DFT results

1. tetragonal triiron boride in I-4: DFT-r2SCAN stiffness matrix element C16 12.4 GPa
2. LaAgBr4 in C2/m: DFT-r2SCAN r2SCAN band gap without spin-orbit coupling 2.73 eV
3. LaPt2Si3 in I4/mmm: DFT-r2SCAN average volume per atom 18 A^3/atom
4. TaTiGe2Sb2 in P4mm: DFT-r2SCAN DOS at the Fermi level (SOC included) 0.29 per eV per atom
5. InBi2S4Cl in C2/m: DFT-HSE06 theoretical band-gap energy 2.3 eV
6. InZn3Sr3 in Cmcm: DFT-r2SCAN E_form -0.3 eV per atom
7. Zn3Sc2La in P4/mmm: DFT-r2SCAN La magnetic moment 0.12 μB, Sc magnetic moment 0.06 μB
8. CoN2Se2 in C2/m: r2SCAN+rVV10 (remark: elastically unstable) stiffness matrix element C46 2.5 GPa
9. OsCd2Na2O6 in C2/m: DFT-HSE06 theoretical direct gap E_g^dir 1.20 eV
10. Mn4P6N12S in I-43m: DFT-r2SCAN VB1–VB2 splitting in the spin channel of the VBM 0.02 eV
11. RhNi6Zr2 in C2/m: DFT-r2SCAN E_form -0.4 eV per atom
12. VUCsO6 in P2_1/c: r2SCAN shifted to the HSE06 gap direct optical absorption onset E_onset at 1 μm⁻¹ 3.92 eV, theoretical absorption onset relative to the band gap 0.01 eV, direct optical absorption onset E_onset at 10 μm⁻¹ 4.20 eV, direct absorption coefficient at 589 nm 0.00 per μm, photovoltaic efficiency limit of a 0.5 μm film from direct optical transitions 0.1 %
13. Pt3Ni3Hf2 in Pmmm: DFT-r2SCAN modulus of rigidity 106 GPa, Young's modulus 274 GPa, lateral contraction ratio ν 0.30, D_calc 16 g/cm³, bulk modulus of elasticity 223 GPa, universal anisotropy 0.21
14. Al3Ni2V in P4/mmm: DFT-r2SCAN Re(ε) at 633 nm -3.3, optical dielectric constant (imaginary part, 633 nm) 20
15. NaPbVF6 in P-31c: r2SCAN+U electric field gradient V_zz at V 8.72 ×10²¹ V/m², electric field gradient asymmetry η at the vanadium nucleus 0.00, magnitude of C_Q(V) 11.0 MHz, max. NQR freq. (V) 2.35 MHz, electric field gradient V_zz at F 6.48 ×10²¹ V/m², electric field gradient asymmetry η at the fluorine nucleus 0.29
16. ZnRh4Hf2Mg in R-3m: DFT-r2SCAN wavelength of the reflectance dip 520 nm, R_min at the reflectivity dip 30 %
17. akatoreite (Mn9Al2Si8O32H8): r2SCAN+U Si 3p orbital occupancy per atom 0.9, VBM-referenced center of mass of the occupied Si 3p partial DOS -5.93 eV, O 2p orbital occupancy per atom 5.2, VBM-referenced center of mass of the occupied O 2p partial DOS -4.36 eV
18. Pd6Ca2Ge in P-3m1: DFT-r2SCAN average volume per atom 18 A^3/atom
19. Sc2NiP in Amm2: DFT-r2SCAN wavelength of the reflectance dip 570 nm, R_min at the reflectivity dip 47 %
20. Y5SiSe5 in C2/m: r2SCAN+rVV10 absorptive part of the interband relative permittivity at 3 eV 4.4, absorptive part of the interband relative permittivity at 5 eV 6.7
21. HfVMn4 in R3m: DFT-r2SCAN shortest Mn–Mn distance 2.46 Å, nearest-neighbour bond length d(Hf–Mn) 2.83 Å, nearest-neighbour bond length d(V–Mn) 2.85 Å
22. Ta4FeCoO12 in Cmmm: r2SCAN+U electric field gradient V_zz at Co -9.16 ×10²¹ V/m², electric field gradient asymmetry η at the cobalt nucleus 0.18, magnitude of C_Q(Co) 93.1 MHz, max. NQR freq. (Co) 19.9 MHz, electric field gradient V_zz at Fe 17.2 ×10²¹ V/m², electric field gradient asymmetry η at the iron nucleus 0.28
23. CrTlCsO4 in P2_1/m: r2SCAN shifted to the HSE06 gap direct optical absorption onset E_onset at 1 μm⁻¹ 3.46 eV, theoretical absorption onset relative to the band gap 0.01 eV, direct optical absorption onset E_onset at 10 μm⁻¹ 3.91 eV, direct absorption coefficient at 589 nm 0.00 per μm, photovoltaic efficiency limit of a 0.5 μm film from direct optical transitions 1.4 %
24. InZn3Au4Ba2 in P-4m2: DFT-r2SCAN stiffness matrix element C11 91.0 GPa, stiffness matrix element C12 38.8 GPa, stiffness matrix element C13 58.7 GPa, stiffness matrix element C33 81.1 GPa, stiffness matrix element C44 21.0 GPa, stiffness matrix element C66 4.4 GPa